Computed values

- WTaS$_{2}$Se$_{2}$ (P3m1), +3% equibiaxial strain in (0001), other strain components zero: HLE17 calculated energy band gap 0.00 eV
- Pt$_{2}$TiSc (Pmma): DFT (LDA) electronic DOS in a window of about ±0.2 eV centered on the Fermi energy 0.813 states/eV per atom
- BiFeLa$_{3}$ (R3m), biaxial ε$_{∥}$ = +1%, (0001) plane: vdW-DF3-opt1 electronic DOS in a window of about ±0.2 eV centered on the Fermi energy 0.873 states/eV per atom, E$_{strain}$ 1.862 meV atom⁻¹, mean biaxial stress (tension positive) 1.090 GPa
- Zr$_{4}$Se$_{3}$S$_{5}$ (Cm): DFT (LDA) hole effective mass m$_{h}$* harmonically averaged over directions 0.269 m0
- Ta2W2Nb (C2/m): PET-MAD-S 1.6 (machine-learned potential) VRH shear modulus G 62.42 GPa, VRH-averaged elastic modulus E 166.2 GPa, ν$_{H}$ 0.331, longitudinal wave speed c$_{L}$ in a polycrystal 3.939 km s⁻¹, shear sound speed (polycrystalline) 1.979 km s⁻¹, elastic-constant Debye temperature T$_{D}$ 256.3 K
- NiPrC$_{2}$ (Amm2): MACE-MPA-0 (machine-learned potential) ΔH$_{f}$ -0.31 eV atom⁻¹
- Y$_{4}$ZnMgO$_{8}$ (F$\bar{4}$3m): DFT-PBEsol electron effective mass m* 0.41 m0
- Al$_{6}$P$_{2}$AsSb$_{3}$ (P3m1), lattice parameters set to Ga$_{6}$P$_{2}$AsSb$_{3}$ values: DFT-HSE06 calculated energy band gap 0.97 eV
- TiRu3 (Pm-3m): DFT-PBEsol electronic DOS in a window of about ±0.2 eV centered on the Fermi energy 1.155 states/eV per atom, ⟨v$_{F}$⟩ 4.332 10⁵ m/s
- ZnCdMg$_{2}$O$_{4}$ (P$\bar{4}$2m): SevenNet-0 (machine-learned potential) lowest q = 0 optical phonon frequency ν$_{opt}$ (minus sign if imaginary) 109.3 cm^-1
- CaSr$_{3}$O$_{4}$ (P$\bar{4}$3m): r2SCAN+D4 calculated energy band gap 2.92 eV
- AgIrCo (I4mm): TPSS net magnetic moment μ 0.73 μ_B/atom
- Pt$_{2}$Zr$_{2}$Se$_{7}$Te (P3m1): r2SCAN+D3(BJ) ΔH$_{f}$ -0.99 eV atom⁻¹
- Cd$_{2}$Hg$_{2}$CaS$_{5}$ (Imm2): DFT-r2SCAN hole effective mass m$_{h}$* harmonically averaged over directions 0.924 m0
- HfAgSn2 (P4/mmm): DFT-HSE06 electronic DOS in a window of about ±0.2 eV centered on the Fermi energy 0.396 states/eV per atom, ⟨v$_{F}$⟩ 6.005 10⁵ m/s
- CIN (R3m), under 2 GPa: HSE06+D3 lowest q = 0 optical phonon frequency ν$_{opt}$ (minus sign if imaginary) 164.1 cm^-1